Sc7Co2S2 (Imm2) by hybrid DFT (HSE06) (remark: doubtful: it includes the strain energy of another functional's geometry) -> ΔEf -0.82 eV per atom